[ωB97M-V//PBE0-D3(BJ)] gas-phase reaction W(CO)5(PF3) → W(CO)4(PF3) + CO (remark: this method missed its lab check): ΔG (700 K, 1 bar) = 72 kJ/mol